Computed values

crystal & functional & minimum Ni-C distance to the leaving ligand in the reactant [Å] & maximum Ni-C distance to the leaving ligand in the reactant [Å] & sum of Wiberg-Mayer bond orders to the leaving ligand & net Bader charge on the leaving group in the reactant [e] & D$_{e}$ to unrelaxed fragments [kJ/mol] \\
\hline
the gas-phase reaction Ni(allyl)2 → Ni(allyl) + allyl & PBE0-D3(BJ) & 1.957 & 1.997 & 1.04 & -0.27 & 378 \\
gas-phase reaction Ni(EtCp)2 → Ni(EtCp) + EtCp & PBE0-D3(BJ) & 2.176 & 2.189 & 0.89 & -0.42 & 384 \\
gas-phase reaction Ni(iPrCp)2 → Ni(iPrCp) + iPrCp & PBE0-D3(BJ) & 2.171 & 2.187 & 0.89 & -0.42 & 385 \\